Simulation summary

At the r²SCAN level, the neutral F interstitial in tin dioxide (SnO2) [P42/nmc] (24-atom host supercell, Sn-rich regime) shows a formation energy of 1.33 eV. At the r2SCAN+D4 level, a neutral As-on-Al antisite (site 6 of 6) in Al2AsSb [P3m1] (48-atom cell, from the pure elements) (remark: doubtful: it includes the strain energy of another functional's geometry) shows a formation energy of 1.74 eV. According to PET-OMat-S (machine-learned potential), a neutral O interstitial in rutile germanium dioxide [P42/mnm] (48-atom host supercell, Ge-rich regime) has a formation energy of 6.13 eV. According to PBE+D2, a neutral Zn-on-Cd antisite (site 2 of 2) in Cd2Zn3S4Se [Cm] (30-atom cell, from the pure elements) (remark: doubtful: it includes the strain energy of another functional's geometry) has a formation energy of -0.46 eV. According to PET-OMat-S (machine-learned potential), a neutral Sb vacancy in InGa2N2Sb [Cm] (30-atom cell, from the pure elements) has a formation energy of -0.37 eV. According to LDA, a neutral vacant O site (site 2 of 3) in silica (SiO2) [Imma] (36-atom host supercell, O-rich regime) (remark: doubtful: it includes the strain energy of another functional's geometry) has a formation energy of 5.87 eV. At the MACE-MPA-0 (machine-learned potential) level, a neutral Ag-on-Na antisite defect in lithium sodium silver oxide LiNaAg2O2 [C2/c] (supercell size: 24 atoms, reference: pure elements) shows a formation energy of 1.60 eV. At the PW91 level, a neutral vacant Cs site (site 2 of 2) in Cs2Mg2Br3I3 [P-6m2] (supercell size: 30 atoms, reference: pure elements) (remark: doubtful: it includes the strain energy of another functional's geometry) shows a formation energy of 4.08 eV. At the PBE level, a neutral O interstitial in TaTi3Si4 [Pmmm] (32-atom cell, from the pure elements) shows a formation energy of -0.96 eV. At the PBE level, a neutral Ga vacancy (next to 1 As and 3 Sb) in Ga3Al2As2Sb3 [Cm] (30-atom cell, from the pure elements) (remark: doubtful: it includes the strain energy of another functional's geometry) shows a formation energy of 1.54 eV. At the SevenNet-0 (machine-learned potential) level, a neutral vacant O site (next to 2 Li and 2 Ti) in lithium bismuth titanium oxide LiBiTi2O6 [Pm] (supercell size: 30 atoms, reference: pure elements) shows a formation energy of 5.39 eV. At the r2SCAN+D3(BJ) level, a neutral P-on-B antisite in InBP2 [R3m] (28-atom cell, from the pure elements) (remark: doubtful: it includes the strain energy of another functional's geometry) shows a formation energy of 0.55 eV. According to r²SCAN, a neutral vacant W site (next to 6 Te) in WSTe [P-6m2] ((0001) biaxial strain ε = -1.2%, 24-atom cell, relative to the pure elements) (remark: doubtful: it includes the strain energy of another functional's geometry) has a formation energy of 1.98 eV. At the PET-OMAD-S (machine-learned potential) level, a neutral vacant Ge site in Ge2Si3O10 [C2] (supercell size: 30 atoms, reference: pure elements) shows a formation energy of 9.41 eV. According to PBE, a neutral vacant Ge site (next to 4 Ge) in tin germanide SnGe7 [P-43m] (32-atom host supercell, Ge-rich regime) has a formation energy of 2.17 eV. At the PBE level, a neutral Sb vacancy in a sheet of AsSbSTe2 (under +1.6% of biaxial strain in its plane, 35-atom cell, from the pure elements) shows a formation energy of 1.27 eV. According to PBEsol, a neutral Zn-on-Ge antisite defect in chalcopyrite zinc germanium phosphide (supercell size: 32 atoms, reference: pure elements) has a formation energy of 1.05 eV. At the optB88-vdW level, a neutral vacant S site (site 5 of 6) in WMo3S6Se2 [Cm] (supercell size: 24 atoms, reference: pure elements) shows a formation energy of 3.32 eV. At the PET-OMat-S (machine-learned potential) level, a neutral Ge-on-Si antisite defect (site 5 of 7) in Ge2Si7C [Cm] (supercell size: 30 atoms, reference: pure elements) shows a formation energy of 0.16 eV. At the vdW-DF-cx level, a neutral W-on-Al antisite defect (site 5 of 5) in intermetallic WMoAl10 [P312] (supercell size: 36 atoms, reference: pure elements) (remark: doubtful: it includes the strain energy of another functional's geometry) shows a formation energy of 1.31 eV. According to SevenNet-l3i5+D3(BJ) (machine-learned potential), a neutral Si interstitial in Si2GeO6 [C2] (supercell size: 36 atoms, reference: pure elements) has a formation energy of 1.63 eV. At the PBE level, a neutral O vacancy (site 1 of 4) in BaSrTi2O6 [P4mm] (30-atom cell, from the pure elements) shows a formation energy of 5.31 eV. At the PBE level, a neutral O vacancy in KBa4Sb3O [I4/mcm] (36-atom cell, from the pure elements) shows a formation energy of 5.28 eV. According to r²SCAN, a neutral Ge-on-Ti antisite defect (site 1 of 3) in Ti2GeSi3 [C222] (supercell size: 24 atoms, reference: pure elements) (remark: doubtful: it includes the strain energy of another functional's geometry) has a formation energy of 4.70 eV.